Calculated properties

With GGA-PBEsol, we obtain for the (100) surface plane of rutile SnO2 (thickness t = 14.5 Å) a calculated E_gap of 1.13 eV. Experimentally, bulk SnO2 (P42/mnm) has a band gap of 3.47 eV (298 K). With GGA-PBE, we obtain for MnCoGe2 [No. 191] a near-Fermi-level density of states (DOS, window half-width ≈ 0.4 eV) of 0.656 states/eV per atom, a spin polarisation near the Fermi level of 11.38 % and a highest spin magnetic moment among all atomic sites of 1.805 Bohr magnetons.